crystal  space group  case  observed  functional  remark  static dielectric constant ε0
scheelite strontium tungstate  -  -1.6% uniaxial strain along [110]  unstrained SrWO4 (I41/a): static permittivity = 7.9 (ceramic, microwave frequency)  PBEsol  -  9.5
Cd2 Pb2 S3 Te1  Pm, no. 6  +4.5% uniaxial strain along [010], other dimensions held  -  r2SCAN  -  20.4
Bi1 Li1 Sr1  P63/mmc, no. 194  -  -  PBEsol  doubtful  34.2
Be2PN3  Cmc21  +0.75% uniaxial strain along [001]  -  r2SCAN  -  8.7
Ba2TlTaO6  Fm-3m  on the lattice of Ra2TlTaO6  -  r2SCAN  -  54.0
Cl2 Fr1 K1  R-3m, no. 166  -  -  r2SCAN+D3(BJ)  -  5.2
K2NaN9  C2/m  -  -  PBEsol  -  4.8
Mg5 S3 Se2  Cm, no. 8  -1.2% biaxial strain in the (001) plane  -  r2SCAN  -  6.4
Rb1 Sc1 Te2  R-3m, no. 166  -  -  PBEsol  doubtful  16.2
BaCaBiSbO6  R3  -  -  r2SCAN+D3(BJ)  -  22.7
Ga3 Ge2 O14 Sb1 Sr3  P321, no. 150  +1.5% biaxial strain in the (0001) plane  -  r2SCAN+D3(BJ)  -  12.9
InS  Pnnm  +1% biaxial strain in the (100) plane, other dimensions held  -  PBEsol  -  18.7
Cs1 Li1 Mg1 O2  C2/m, no. 12  -  -  PBEsol  -  12.0
Cs1 F1 H1  C2/m, no. 12  -0.75% uniaxial strain along [100]  -  PBEsol  -  6.6
F4 Sb1 Tl1  C2, no. 5  on the lattice of TlAsF4  -  PBEsol  -  10.9
Ca1 Mg1 O5 Zn3  Imm2, no. 44  -  -  PBEsol  -  8.6
B1 Mg1 N2 Na1  I-4m2, no. 119  -  -  r2SCAN  -  5.7
Cu1 In1 Se4 Si1  I-4, no. 82  -  -  PBEsol  doubtful  11.7
Li2 Nb3 O16 Ta3  C2, no. 5  -  -  PBEsol  -  29.9
Ba2 Cl2 Hg1 O2  C2/m, no. 12  on the lattice of Sr2HgO2Cl2  -  PBEsol  -  9.1
Ca1 O12 Pb2 Sn2 Sr3  P1, no. 1  -  -  r2SCAN  -  18.6
CsClF6  R-3  +1.6% biaxial strain in the (0001) plane, other dimensions held  -  r2SCAN  -  8.9
Mg2Zn3S5  I-4m2  -  -  PBEsol  -  8.1
H6 K2 Ti1  P-62m, no. 189  on the lattice of K2HfH6  -  PBEsol  -  10.4